Simulation summary

amorphous Bi52La48 oxide was studied in r²SCAN+rVV10 (remark: a learned potential made the glass), where its density equals 7.171 g cm⁻³, its elastic modulus equals 53.9 GPa, its average cation coordination number equals 5.47, its average bond length equals 2.365 Å and its E_form equals -2.44 eV/atom.